Computed values

near-interface oxygen vacancy in a-Y2O3/a-SiO2 (5.6 Å from interface 1 in a-SiO2, coordinated by 2 Si) was studied in r2SCAN (remark: one site in one model; a metastable level in HSE06; includes a wider rearrangement of the stack; the same calculation in HSE06 missed its lab check), where its thermodynamic charge-state transition energy (+1/0) measured from the valence band top of amorphous Y2O3 equals 0.00 eV.
Within harmonic transition-state theory on rev-vdW-DF2, the reaction Al(MeCp)* → Al* + (MeCp)* on Al-terminated D023-ZrAl3(110) (remark: this method missed its lab check on barriers; DFT didn't follow the whole path) is found to have a decadic logarithm of the forward rate coefficient in s⁻¹ at 200 °C of 6.2, a decadic logarithm of the forward rate coefficient in s⁻¹ at 300 °C of 7.3, a decadic logarithm of the forward rate coefficient in s⁻¹ at 400 °C of 8.1, a common logarithm of the rate constant of the back reaction in s⁻¹ per site, at 300 °C and unit coverages of 6.6 and a common logarithm of the reaction probability per molecule striking the surface from the gas at 300 °C of 0.0.
a freestanding (112)-oriented tetragonal Hf0.5Zr0.5O2 (P42/nmc) thin film with a thickness of 8 cation layers (indices based on a 3.6 × 3.6 × 5.2 Å unit cell, layered Hf/Zr ordering, 5 adsorbed H2O per face, 37 Å² surface cell) was studied in r²SCAN+rVV10 (remark: not checked against measurements; it may have no barrier to the lower form; some molecules are loosely bound and turn easily; sensitive to the arrangement of H; only metastable), where its average bond length of 3-fold coordinated O at the surface with the higher vacuum level equals 2.07 angstrom, its average Bader charge of O bonded to 3 cations at the surface with the higher vacuum level equals -1.30 e, its mean bond distance of OH attached to 1 cation on the side with the higher vacuum level equals 2.13 angstrom, its mean q_Bader of OH bound to 1 cation (face with higher E_vac) equals -0.69 e, its average bond length of OH bonded to 2 cations on the surface with the higher vacuum level equals 2.16 angstrom and its average net Bader charge of OH with 2 cation neighbors at the higher-vacuum-level surface equals -0.70 e.
a germanium adatom on molybdenum (211) was studied in transition-state theory on r²SCAN+rVV10 (remark: this method missed its lab check on barriers; the slab's magnetism may be an artefact), where its jump rate per path along the easiest diffusion direction at 25 °C equals 6800 s⁻¹, its jump rate per path along the easiest diffusion direction at 100 °C equals 360000 s⁻¹, its jump rate per path along the easiest diffusion direction at 250 °C equals 3.4e+07 s⁻¹ and its jump rate per path along the easiest diffusion direction at 400 °C equals 4.1e+08 s⁻¹.
the reaction AlCpI* → Al(Cp)* + I* on Al/Cu-terminated θ-CuAl2(101) was studied in harmonic transition-state theory on rev-vdW-DF2 (remark: this method missed its lab check on barriers), where its decadic logarithm of the forward rate coefficient in s⁻¹ at 200 °C equals 10.8, its decadic logarithm of the forward rate coefficient in s⁻¹ at 300 °C equals 11.1, its decadic logarithm of the forward rate coefficient in s⁻¹ at 400 °C equals 11.4 and its common logarithm of the rate constant of the back reaction in s⁻¹ per site, at 300 °C and unit coverages equals 8.1.
the first transition state in the aqueous oxidation of the Al-P bond of AlCl2(H2O)-PH2 (a cluster model of AlP) by H2O2 (3 further explicit waters, etchant at 1 mol/L, multistep oxidation; at this point: 3 H transfers) was studied in B3LYP-D4/C-PCM, where its internuclear distance of the scissile Al–P bond to the leaving group equals 2.464 angstrom and its absolute value of the imaginary frequency equals 1000 cm-1.
gaseous CrO2I2 (name: diiododioxochromium) was studied in binary-encounter-Bethe (BEB) theory on G0W0 levels//ωB97X-D3(BJ) (remark: not checked against measurements), where its electron-impact total ionization cross section (TICS) at 70 eV equals 16.3 Å², its electron-impact total ionization cross section (TICS) at 100 eV equals 15.7 Å², its electron-impact total ionization cross section (TICS) at 200 eV equals 12.4 Å², its electron-impact total ionization cross section (TICS) at 500 eV equals 7.31 Å² and its electron-impact total ionization cross section (TICS) at 1000 eV equals 4.45 Å².
The reaction ZnEt* → Zn* + Et* (further dissociation; following ZnEt2 → ZnEt* + Et*; the grafted Zn is bonded to two O of the surface) on clean TiO2 anatase (101) (1.16 nm² slab cell) was studied in transition-state theory on ωB97M-V//r²SCAN+rVV10 (remark: not checked against measurements; a lower path may exist), where its log10(k/s⁻¹) at 100 °C equals -4.9, its log10(k/s⁻¹) at 200 °C equals -1.3, its log10(k/s⁻¹) at 300 °C equals 1.0 and its log10(k/s⁻¹) at 400 °C equals 2.7.